{"formula": "potassium protactinium vanadium oxide KPaVO5", "sg": "C2/c", "xc": "HSE", "calculated minimum vertical gap between the valence and conduction bands [eV]": 2.46, "calculated Eg (with SOC) [eV]": 2.30}
{"formula": "SnSbS2Br", "sg": "P21/m", "xc": "HSE", "calculated minimum vertical gap between the valence and conduction bands [eV]": 2.05, "calculated Eg (with SOC) [eV]": 1.65, "calculated SOC-corrected minimum direct gap [eV]": 2.00}